{"formula": "NaBiO2", "sg": "C2/c", "xc": "MACE-MPA-0 (machine-learned potential)", "formation enthalpy [eV atom⁻¹]": -1.52}
{"formula": "chalcopyrite CdGeAs2", "sg": "I-42d", "observed": "formation enthalpy = -64.8 kJ/mol", "xc": "PBE+D3(BJ)", "remark": "doubtful: it includes the strain energy of another functional's geometry", "formation enthalpy [eV atom⁻¹]": -0.03}